Calculated properties

amorphous SiO2 between W(110) electrodes with 1.8 more O per nm², mean line of the regular W atoms inside the electrode in a stack
functional: LAK ΔSCF on r2SCAN geometries
remark: one small model of the interface; the stack has a lower, rebuilt form
Fermi-level-referenced W 4f7/2 binding energy (calibrated with one measured line): 31.18 eV

lone Ru atom on a substrate-free pristine 1T-PtS2 single layer
functional: RPBE on r2SCAN+rVV10 geometries
remark: not checked against measurements; may not be converged; a trap on the path costs more to leave; assumes that the spin changes freely
permeation barrier across the sheet, referenced to the landing site: 1.26 eV